compound & space group & system & theory & remark & result \\
\hline
WNbS3Se & P3m1 & - & PBE+D3(BJ) & - & density 6.720 g/cm³; mean distance to the nearest neighbour 2.457 Å; lattice constant a 3.260 Å; lattice constant c 12.13 Å; mean distance from the Nb site to its 6 nearest neighbours 2.457 Å \\
TiZr₂TaSi₄ & No. 25 & - & PET-OMat-S (machine-learned potential) & - & volume 17 Å³ per atom \\
vanadium diselenide & - & freestanding sheet & rSCAN & - & calculated band gap 0.6 eV \\
GeSi₃ & No. 115 & (100)-plane biaxial strain: +3% & DFT-LDA & - & volume 21 Å³ per atom \\
HgZn₂Sn & No. 216 & in the HgZn₂Pb lattice & GGA-PBE & - & density of states within about 0.2 eV of the Fermi level 0.477 states/eV per atom; mean Fermi velocity 10.36 10⁵ m/s \\
Sc₂InGaSe₆ & No. 146 & - & SevenNet-l3i5 (machine-learned potential) & - & elastic constant C44 9.27 GPa; Poisson's ratio (Hill average) 0.340; longitudinal speed of sound in a polycrystal 3.257 km/s; transverse speed of sound in a polycrystal 1.602 km/s; elastic Debye temperature 182.8 K \\
vanadium monoselenide & No. 63 & (001)-plane biaxial strain: +2% & GGA-PBEsol & - & lattice constant a 3.854 Å; lattice constant b 6.071 Å; lattice constant c 5.804 Å; density 6.354 g/cm³; mean distance to the nearest neighbour 2.560 Å; shortest distance from Se to its first shell of neighbours 2.560 Å \\
CuSiSb2 & P4/mmm & - & GGA-PBE & doubtful & mean Fermi velocity 10.26 10⁵ m/s \\